Simulation summary

compound & space group & case & functional & remark & electron affinity [eV] \\
\hline
Ga3PAs2 (010) & Cc & 17.8 Å thin film & TASK & - & 3.5 \\
In4SeS3 & - & sheet & PBE0@PBE & doubtful & 3.8 \\
Cd4BeTe5 (100) & Imm2 & 6.7 Å thin film & r2SCAN & - & 3.5 \\
Sc2YN3 (100) & P4/nmm & 9.8 Å thin film & PBEsol & - & 2.7 \\
In4Se3S & - & 2D form & rSCAN & doubtful & 4.4 \\
AlGaNAs (100) & Pmn21 & 6.9 Å thin film & HSE06 & - & 3.5 \\
MgCa2O3 (100) & Immm & 9.7 Å thin film & r2SCAN & - & 1.4 \\
AlTe & - & 2D form & r2SCAN & - & 3.1 \\